Calculations on UAlSi (space group I41md) with DFT-r2SCAN yield a net magnetic moment of 0.00 μB/atom.